| Compound | Symmetry | Functional | Result |
|---|---|---|---|
| orthorhombic ZrCuCsTe2S | Cmcm, no. 63 | r²SCAN+rVV10 | mean Bader charge (Cs) 0.77 e; mean Bader charge (Cu) 0.32 e; mean Bader charge (Zr) 1.91 e; mean Bader charge (Te) -0.93 e; mean Bader charge (S) -1.15 e |
| orthorhombic ZrHf4N6 | Cmcm, no. 63 | r²SCAN | mean Bader charge (Hf) 2.24 e; mean Bader charge (Zr) 2.27 e; mean Bader charge (N) -1.87 e |
| K2NaUBr6 | P21/c | r²SCAN+U | mean Bader charge (K) 0.87 e; mean Bader charge (Na) 0.88 e; mean Bader charge (U) 2.02 e; mean Bader charge (Br) -0.77 e |
| Ba2NiIr3Sn4 | P-4m2 | r²SCAN | mean Bader charge (Ba) 1.28 e; mean Bader charge (Ni) -0.29 e; mean Bader charge (Ir) -1.29 e; mean Bader charge (Sn) 0.40 e |